Computed values

We ran PBEsol on monoclinic BaPb2SnTe4 in P2/m, #10 and found that its elastic Debye temperature is 177.1 K.
When triclinic KAgMgSeS in P-1, #2 is calculated with PBEsol, the elastic Debye temperature is 155.5 K.
When tetragonal Ca5Bi2O2 in P4/mmm, #123 is calculated with PBEsol, the elastic Debye temperature is 299.2 K.
We ran PBEsol on rhombohedral NaCd2InBr6 in R3, #146 and found that its elastic Debye temperature is 129.9 K.